Computed values

## zinc-blende boron nitride, sodium at an interstitial site
r2SCAN results
distance from the Na atom to its nearest neighbour, B (charge +1): 1.78 Å
distance from the Na atom to its nearest neighbour, B (charge 0): 1.79 Å